{"formula": "orthorhombic Ni3Pt2Ga8 intermetallic", "sg": "No. 65", "xc": "DFT-r2SCAN", "cell volume per atom [Å³/atom]": 15.1}
{"formula": "orthorhombic SrCd3O4 (strontium cadmium oxide)", "sg": "No. 65", "xc": "DFT-r2SCAN", "cell volume per atom [Å³/atom]": 13.9}